[a collision-limit estimate on ωB97M(2)//PBE0-D3(BJ)] the gas-phase reaction Hf(NMe2)2(OH)2 → Hf(NMe2)2(OH) + OH (remark: not checked against measurements): log10 of the upper limit to the high-pressure-limit rate constant (s⁻¹) at 200 °C = -43.0, log10 of the upper limit to the high-pressure-limit rate constant (s⁻¹) at 300 °C = -32.5, log10 of the upper limit to the high-pressure-limit rate constant (s⁻¹) at 400 °C = -25.2